Simulation summary

With HSE06-D3(BJ)//r²SCAN+rVV10, we obtain for the reaction AlI* + 2 F* → Al vacancy + AlF2I(g) at a top Al atom (originally bonded to 2 O and 2 F) on amorphous Al2O3 with 7.2 F per nm² (1.11 nm² cell) (remark: not checked against measurements; one patch of a glass that a learned potential made; the surface is metastable, as it has a lower form) a desorption energy of the etch product of 3.28 eV. Calculations on polar orthorhombic (Pca21) Hf0.5Zr0.5O2 with Sc on 12.5% of the cation sites and compensating vacancies on 3.12% of the O sites (stress-free, one quasi-random Hf14Zr14Sc4O62 cell, lowest unconstrained path found for polarization reversal in 32 formula units) with GGA-PBEsol (remark: not checked against measurements) yield a switching barrier of 19.3 meV per formula unit. Calculations on Pca2_1 HfO2:Si with 3.12% Si on the cation sublattice and 3.12% uncompensated O vacancies on the O sublattice (σ = 0, one Hf31SiO62 SQS supercell, coherent polarization reversal with polar/spacer layer exchange) with r²SCAN (remark: the same calculation in r2SCAN+rVV10 missed its lab check; real films switch at far lower fields) yield an intrinsic coercive field from the path's steepest slope (forward) of 17.4 MV/cm and an intrinsic coercive field from the path's steepest slope (backward) of 10.5 MV/cm. With ωB97X-D3(BJ), we obtain for the gas-phase reaction SiCl4 + HI → SiCl3I + HCl a reaction entropy at 298 K and 1 bar of 11.5 J/(mol K) and a zero-point contribution to the reaction enthalpy of 1.5 kJ/mol. Calculations on Zr on Si's site next to a vacancy of Si in alpha-quartz SiO2 [P3221] (charge -1, spin 1/2, about C1 symmetry, nucleus: Si with 4 O at 1.61 Å, 3.26 Å from the atom with the most spin) with PBEsol on HSE06 geometries yield a net spin on the atom (in its Voronoi cell) of 0.000 electrons. With PBEsol on r²SCAN geometries, we obtain for an extra Cu atom in amorphous MgAl2O4 (charge 0, mean over cells' lowest sites) (remark: not checked against measurements; a learned potential made the glass) a solution energy (against bulk Cu) of 2.69 eV and a solution energy (against a free Cu atom) of -1.38 eV. With r²SCAN, we obtain for the Cu-doped Σ3 (111)[1-10] coherent twin grain boundary of fcc Rh (substituted for Rh, areal solute concentration 3.2 atoms/nm²) a shortest Cu-Rh distance of 2.67 Å, a Bader charge of the Cu solute of 0.23 e and an expansion normal to the boundary, relative to the clean one of -0.03 Å. With HSE06 on r²SCAN geometries, we obtain for an O atom (neighbours Ga at 1.91 Å (which has 4 O), Zn at 2.10 Å (4 O), In at 2.17 Å (4 O), Zn at 2.19 Å (4 O); 2.59 Å from the defect) at interstitial H (charge 0; as H on metal; nearest metals Zn at 1.8 Å, Zn at 2.7 Å, Ga at 3.0 Å, Ga at 3.3 Å and Ga at 3.3 Å) in a-InGaZnO4 (remark: a learned potential made the glass; this form is never the stable one in HSE06) an isotropic ¹⁷O hyperfine coupling of -29.0 MHz, a principal ¹⁷O hyperfine value (smallest in size) of -18.6 MHz, a principal ¹⁷O hyperfine value (middle in size) of -18.7 MHz and a principal ¹⁷O hyperfine value (largest in size) of -49.8 MHz. Calculations on the band of the N-H stretch of weakly hydrogen-bonded NH2 bonded to Hf and Si (the higher in wavenumber of 2 such; one mode per cell) at the reacting site after the step N-HfCl3* + NH3 → N-HfCl2(NH2)* + HCl (earlier: HfCl4 binds at N-H and loses Cl as HCl) on β-Si3N4(0001) covered with NH2 (6.0 nm⁻²) and NH (6.0 nm⁻²) (cell covering 1.5 square nanometres) with rev-vdW-DF2 (remark: not checked against measurements; the product may have lower forms) yield an infrared intensity (per cell, field normal to the surface) of 10 km/mol. Calculations on Y replacing Si (Y_Si) in 4H-SiC (Wyckoff 2a site, 4-fold coordinated by C, mean neighbour distance 1.88 Å) with DD-RSH-CAM (remark: this method missed its lab check) yield a transition level above valence band (+1/0) of 0.34 eV, a transition level below conduction band (+1/0) of 3.00 eV, a transition level above valence band (0/-1) of 0.97 eV and a transition level below conduction band (0/-1) of 2.37 eV. Calculations on L12 Ni3Ge (crystal structure from r2SCAN) with r²SCAN yield a mean Fermi velocity of 1.87 ×10⁵ m/s. With RPBE on rescaled r²SCAN geometries (VASP), we obtain for the Sc vacancy at the (111) coherent twin boundary in Al3Sc intermetallic [No. 221] (mirror twin) (remark: not checked against measurements; the reference site may not be converged) a segregation energy (on the site nearest the fault plane, negative if bound) of -0.083 eV and a segregation energy (on the lowest site near the fault, negative if bound) of -0.122 eV. With r²SCAN-D4//ωB97X-D3(BJ), we obtain for gaseous W(NH2)2⁺ (quartet, cation of: diamidotungsten) (remark: the doublet is spin-contaminated, so the true gap may differ much) an electronic energy of the doublet relative to the quartet of 0.34 eV. Calculations on gaseous SnFCl (name: chlorofluorotin) with binary-encounter-Bethe (BEB) theory on Hartree-Fock orbitals with an ωB97M-V threshold (remark: not checked against measurements) yield an electron energy at the peak of the ionization cross section of 72 eV. With HSE06-D3(BJ)//r²SCAN+rVV10, we obtain for the reaction Si3H8(g) + H* → SiH3* + Si2H6(g) (exchange with a surface group; the molecule's Si atom gives one of its own H atoms to the leaving group, and takes the surface's) at a surface Si atom on H-terminated Si(001)-(2×1) (cell cross-section 2.36 nm² parallel to the surface) (remark: not checked against measurements) an adsorption energy before reaction (negative if bound) of -0.66 eV, a reaction energy (from the separated reactants to the separated products) of -0.32 eV, a reaction energy (from the separated reactants to the adsorbed products, before desorption) of -0.71 eV and a desorption energy of the gaseous product of 0.39 eV. With r²SCAN+rVV10, we obtain for the ligand transfer F* + SiCl4 → Cl* + SiFCl3, which hands Cl to a top Ga atom (originally bonded to 3 F and 2 O; already with 2 Cl in place of as many F) on fluorinated β-Ga2O3(010), with 11.6 F per nm² (1.37 nm² cell) (remark: not checked against measurements; the surface is metastable, as it has a lower form) an adsorption energy before reaction (negative if bound) of -0.69 eV. With CCSD(T)//ωB97X-D3(BJ), we obtain for the process Ti(O)H2(g) + e⁻ → TiH2⁺(g, rearranged) + O(g) + 2e⁻ (remark: not checked against measurements; a large triples correction) a thermochemical threshold energy at 0 K of 14.41 eV. Calculations on an intermediate of the gas-phase ligand exchange Rh(Me-amd)(CO)2 + AlH3 → RhH(CO)2 + AlH2(Me-amd) (singlet, with both the old and the new bonds; Me-amd: N,N'-dimethylacetamidinate) with PBE0-D3(BJ)//ωB97X-D3(BJ) (remark: not checked against measurements) yield an enthalpy at 298 K relative to the separated reactants of -212.2 kJ/mol. With ωB97M-V//ωB97X-D3(BJ), we obtain for the electron-induced cleavage of a free Sn(OH)3 molecule into neutral Sn(OH)2, the OH⁺ fragment ion and 2 outgoing electrons (remark: not checked against measurements) a thermochemical threshold energy at 0 K of 14.74 eV. With LAK + Boltzmann transport with a constant mean free path, we obtain for B19 Mg0.5Cd0.5 (structure optimized with r2SCAN, axes chosen so that c > a > b) (remark: the same calculation in r2SCAN missed its lab check) an ordinary weak-field Hall coefficient at 295 K (negative if electron-like) (field along a) of 1.84 ×10⁻¹⁰ m³/C, an ordinary weak-field Hall coefficient at 295 K (negative if electron-like) (field along b) of 1.40 ×10⁻¹⁰ m³/C, an ordinary weak-field Hall coefficient at 295 K (negative if electron-like) (field along c) of 2.48 ×10⁻¹⁰ m³/C and an ordinary weak-field Hall coefficient at 295 K (negative if electron-like) (averaged over directions) of 1.91 ×10⁻¹⁰ m³/C. Calculations on HfO2 with the monoclinic P21/c structure, Ca acceptors on 9.38% of the cation sublattice, O-site vacancies (4.69%) providing charge compensation (stress-free, Hf29Ca3O61 SQS supercell, one configuration) with HSE (remark: not checked against measurements) yield a calculated band gap (counting any defect levels) of 5.15 eV. With r²SCAN, we obtain for Cl at the Cu(111)/TiN(111) coincidence interface with Ti-terminated TiN (A = 0.66 nm² per solute, coincidence lattice of 4:3 surface meshes, azimuthal rotation 30°, TiN strained by -2.4% and -2.4%) (remark: not checked against measurements; an idealized interface, with no sites tried inside the TiN) a segregation energy from a substitutional site in bulk Cu (negative if bound) (most stable site) of -1.07 eV. Calculations on L10 TiAl(111) under a thin melt-quenched TiN layer (layer of 43 atoms per nm², mean of 2 samples, 111 Å² surface cell) with r²SCAN (remark: not checked against measurements; a learned potential made the layer; so thin a layer can crystallize, which makes the result depend on the cell; a lower electronic state was found but not used) yield a fraction of reflected electrons that keep their in-plane wavevector of 0.36 and a fraction of electrons reflected into another band of 0.08. With GGA-PBEsol, we obtain for rutile TiO2 with 1 Ti replaced by Hf in a supercell of 8 formula units ((110) film clamped to the lattice of IrO2, space group Imm2, the ideal rutile cell's axes a ≤ b, single domain at 0 K and fixed strain) (remark: the same calculation in r2SCAN+rVV10 missed its lab check; functionals give different space groups; for one orientation of the dopants; the cell is polar, so this may be a frozen ferroelectric's response; undoped rutile TiO2 comes out much too soft) a mean static permittivity of 195, a static permittivity normal to the film of 195, a static permittivity along a of 253, a static permittivity along b of 253 and a static permittivity along c of 78.5. With scalar-relativistic LDA, we obtain for a two-atom system of uncharged B and Lu in free space (collision: head-on, energy: CM frame, electronic state: lowest found) (remark: not checked against measurements) a distance of closest approach (at 1000 eV) of 0.4095 Å and a distance of closest approach (at 3000 eV) of 0.2673 Å. Calculations on an In atom (neighbours O at 2.01, 2.07, 2.08 and 2.58 Å; H at 1.89 Å; nearest metal Ga at 3.07 Å; 1.89 Å from the defect) at an O vacancy holding one H (charge +1; as H on metal; the missing O was bonded to 2 In and 2 Zn; nearest metals In at 2.0 Å, Zn at 2.2 Å, In at 2.3 Å, Zn at 2.6 Å and In at 3.4 Å) in amorphous In-Ga-Zn-O (In:Ga:Zn = 4:2:3) with r²SCAN (remark: not checked against measurements; a learned potential made the glass; without the cell's charged background, about 0.2 eV higher per unit of positive charge; with the core hole its sign may differ) yield an initial-state In 1s binding-energy shift (relative to its element's mean in the defect-free film) of 0.59 eV and an initial-state In 1s binding-energy shift (relative to the same atom without the defect) of 0.28 eV. With scalar-relativistic r²SCAN, we obtain for a two-atom system of uncharged S and Br in free space (lowest state identified, negative values mean the bromine end is negative) a dipole moment (1.1 Å apart) of 0.93 D, a dipole moment (1.2 Å apart) of 0.95 D, a dipole moment (1.3 Å apart) of 1.02 D, a dipole moment (1.4 Å apart) of 1.10 D, a dipole moment (1.5 Å apart) of 1.16 D and a dipole moment (1.6 Å apart) of 1.17 D. Calculations on Ru in an interstitial position (Ru_i) in tetragonal BaTiO3 [No. 99] with HSE (remark: the perfect host is probably unstable at 0 K; a lower state may be missing; this method missed its lab check on levels) yield an emission width at 300 K (hole capture at charge +2) of 0.66 eV. Calculations on MgO in the rock-salt structure with Be occupying 4 of the 16 Mg sites in the cell (one quasi-random atomic arrangement, (111) film strained +2% along both in-plane directions, symmetry P1, pseudo-cubic axes a, b, c from shortest to longest) with PBEsol on r²SCAN+rVV10 geometries (remark: this method missed its lab check; for one orientation of the dopants) yield an optical permittivity along a of 3.18, an optical permittivity along b of 3.19 and an optical permittivity along c of 3.18. Calculations on interstitial N (2.1 Å into the amorphous HfO2 from the electrode's outer plane; nearest its centre are N at 0.0 Å, Ti at 1.9 Å and Hf at 2.1 Å) in a stack of amorphous HfO2 and amorphous SiO2 between TiN(001) electrodes with 1.7 more O per nm² with PBEsol on r²SCAN geometries (remark: atoms' shifts narrowly missed their lab check; one small model of the interface; includes a wider rearrangement of the stack) yield an initial-state O 1s binding-energy shift caused by the defect (one atom 3.4 Å from the defect's centre) of -0.16 eV, an initial-state Ti 2p binding-energy shift caused by the defect (one atom 3.5 Å from the defect's centre) of 0.06 eV and an initial-state O 1s binding-energy shift caused by the defect (one atom 3.6 Å from the defect's centre) of -0.33 eV. Calculations on gaseous Zr(NHMe)4 (name: tetrakis(methylamido)zirconium) with ωB97M-V//ωB97X-D3(BJ) yield a change in the cation's energy on relaxing from the neutral's geometry of -0.83 eV. Calculations on interstitial H near the interface of amorphous HfO2 on amorphous InGaZnO4 (1.0 Å into the amorphous InGaZnO4 from interface 1, bonded to 1 O at charge +1, bonded to 1 In + 1 Zn at charge -1, Fermi level at the VBM of amorphous InGaZnO4, against H2 molecules) with HSE (remark: one site in one model; not checked against measurements) yield a formation energy (charge +1) of -3.23 eV and a formation energy (charge -1) of 3.59 eV.